First-principles data

* aqueous cleavage of the Hf-N bond of Hf(NH2)3-NHHf(NH2)3 (a cluster model of a nitrogen-rich nitride of Hf) by H2O2 (keeping its O-O bond), 3 added explicit waters, c(etchant) = 1 mol/L, via initial addition of the new group to the metal: LC-ωPBE-D3(BJ)/SMD//B3LYP-D4 (remark: this method missed its lab check; in ωB97M-V/SMD it lies below a neighboring minimum, so is no barrier from that side; includes the metal's uptake of water; the metal may hold too few waters; forms with a further bridge, which can be much lower, were left out) first transition-state free energy referenced to the reactants at infinite separation (hafnium–oxygen bond formation, 25 °C) -353.9 kJ/mol